Calculated properties

crystal  space group  case  theory  remark  result
orthorhombic SnTiBa<sub>2</sub>O<sub>6</sub>  Pmm2  -0.8% strain applied along the [001] axis  DFT (r2SCAN)  -  a 4.075 Å; cell parameter along the b axis 8.111 Å; c-axis length 4.088 Å; mass per unit volume 6.602 g/cm^3; avg. NN distance r<sub>NN</sub> 2.140 Å; shortest Ti–neighbor distance in the first coordination shell 1.848 Å
SrMnO3  Pm-3m  on the lattice of SrVO3  BLYP  doubtful  electronic DOS in a window of about ±0.2 eV centered on the Fermi energy 0.307 states/eV per atom; spin polarisation near the Fermi level 68.24 %
rhombohedral AgLi<sub>3</sub>Nd<sub>2</sub>  R-3m  under uniaxial strain of +3% in the [0001] direction, other dimensions fixed  DFT (PBEsol)  doubtful: the cells may be in different spin or electronic states, so their differences needn't come from the stated change  net magnetic moment μ 1.47 μB per atom
Na3VS2O9  P21/m  -  PBE+U  -  highest spin moment of any atom 1.910 μ_B